Formula; System; Theory; Remark; Result
adsorbed CH3CH2CH2C on the silicon-terminated (210) surface of HfSi (indexed with b < c < a); -; optB88-vdW//rev-vdW-DF2; the same calculation in rev-vdW-DF2 missed its lab check; formation energy relative to CH4(g) and H2(g) 2.67 eV
water interstitial (H2O or 2 OH) in amorphous In-Ga-Zn oxide of atomic ratio In:Ga:Zn = 3:1:2; at a site beside a void where it rests at charge 0 as two hydroxyls, with O bonded to Ga at 2.10 Å, In at 2.31 Å, In at 2.42 Å, and O bonded to Ga at 1.93 Å, In at 2.12 Å, Zn at 2.40 Å, Fermi level at the conduction band minimum, against water vapour; HSE06; "a learned potential made the glass; not checked against measurements, and a related check on crystals missed; without dispersion; one site in one model; includes a lasting rearrangement of the glass"; E_f (q = 0) -0.86 eV
MoI(ads) on O-precovered Mo(110) with an O areal density of 8.0 × 10^14 cm⁻²; 1.12 nm² cell; r2SCAN+rVV10//rev-vdW-DF2; "the same calculation in rev-vdW-DF2 missed its lab check on clean surfaces; the layer rearranges into a higher form than its reference, and a lower one may exist"; formation energy referenced to solid Mo and gas-phase HI and H2 -0.55 eV
interstitial F in amorphous In-Ga-Zn-O with an In:Ga:Zn atomic ratio of 2:1:1; at a site where it rests at charge -1 as a fluoride ion, with F bonded to Ga at 1.99 Å, In at 2.19 Å, Fermi level at the conduction band minimum, against ½F2; DD-PBE0; "a learned potential made the glass; not checked against measurements; one site in one model"; E_f (q = -1) -3.32 eV
interstitial F in amorphous In-Ga-Zn-O with an In:Ga:Zn atomic ratio of 1:1:2; at a site where it rests at charge -1 as a fluoride ion, with F bonded to Ga at 1.95 Å, In at 2.38 Å, In at 2.39 Å, Fermi level at the conduction band minimum, against ½F2; HISS; "a learned potential made the glass; not checked against measurements; one site in one model"; E_f (q = -1) -3.73 eV
SiI2N(C(CH3)(NCH3))(CH3) adsorbed on Ni/Si-terminated NiSi(111); -; r2SCAN+rVV10//rev-vdW-DF2; "the same calculation in rev-vdW-DF2 missed its lab check; some starts fell apart, so it may be short-lived"; formation energy relative to CH4(g), NH3(g), SiH4(g), HI(g) and H2(g) 0.22 eV
cyclo[CCHCHCHCHCH] adsorbed on Cu(111); -; optB88-vdW//rev-vdW-DF2; the same calculation in rev-vdW-DF2 missed its lab check; formation energy relative to CH4(g) and H2(g) 6.80 eV
an O vacancy near the interface of amorphous HfO2 on amorphous InGa3Zn2O8; 2.5 Å into the amorphous InGa3Zn2O8 from interface 1, at a site bonded to 2 Ga + 1 In, Fermi level at the VBM of amorphous InGa3Zn2O8, against O2 molecules; HSE06; "one site in one model; not converged with the cell's size; not checked against measurements"; E_f (q = +1) 0.78 eV
CH2CH adsorbed on the Al-terminated Al3Ta(110) surface; -; optB88-vdW//rev-vdW-DF2; the same calculation in rev-vdW-DF2 missed its lab check; formation energy relative to CH4(g) and H2(g) 2.14 eV
F on O's site in amorphous In2O3; at an O site originally bonded to In at 2.04 Å, In at 2.05 Å, In at 2.10 Å, Fermi level at the conduction band minimum, against ½F2 and ½O2; DD-PBE0; "a learned potential made the glass; not checked against measurements; one site in one model; may include the glass's own relaxation; the ion has left its site, so it's more like an interstitial near a neutral vacancy"; E_f (q = -1) -0.41 eV
SiF2N(CH3)2* on mixed Ru/Si-terminated RuSi(110) (CsCl structure); -; RPBE//rev-vdW-DF2; the same calculation in rev-vdW-DF2 missed its lab check; formation energy relative to CH4(g), NH3(g), SiH4(g), HF(g) and H2(g) -0.85 eV
hydrogen-occupied oxygen vacancy (one H) in a-In-Ga-Zn-O, metal atomic ratio In:Ga:Zn = 5:1:3; mean over sites, Fermi level at the conduction band minimum, against ½O2 and ½H2; HISS; "a learned potential made the glass; not checked against measurements"; E_f (q = +1) 3.50 eV
HCOO on Rh(111) in the presence of preadsorbed Cp (1.9 × 10¹⁴ cm⁻²); 1.57 nm² cell; optB88-vdW//rev-vdW-DF2; the same calculation in rev-vdW-DF2 missed its lab check on clean surfaces; ΔE_form with H2O, CH4 and H2 gases as the energy reference 0.84 eV
N-for-O substitution in amorphous In-Ga oxide with 3 In to every 1 Ga; at an O site originally bonded to Ga at 1.85 Å, In at 2.17 Å, In at 2.31 Å, In at 2.32 Å, Fermi level at the conduction band minimum, against ½N2 and ½O2; HSE06 (relaxed in HSE06); "a learned potential made the glass; not checked against measurements, and a related check on crystals missed; one site in one model"; E_f (q = -1) 3.77 eV
SiF(CH3)2 on Ru(0001); -; optB88-vdW//rev-vdW-DF2; the same calculation in rev-vdW-DF2 missed its lab check; E_f (vs. CH4(g), SiH4(g), HF(g), H2(g)) -2.01 eV
Sc(cyclo[CCHCHCHCH])Cp adsorbed on Sc/Si-terminated ScSi(010) (axes c < a < b); -; RPBE//rev-vdW-DF2; "the same calculation in rev-vdW-DF2 missed its lab check; the program warned about an electronic state"; formation energy referenced to solid Sc and gas-phase CH4 and H2 10.69 eV